Simulation summary

Compound & Space group & System & Theory & Calculated band gap [eV] \\
\hline
potassium zinc antimonide (KZnSb) & P63mc, No. 186 & - & HSE06@PBE & 1.02 \\
scheelite-type calcium selenate & - & at the lattice parameters of CaMoO4 & r2SCAN & 4.31 \\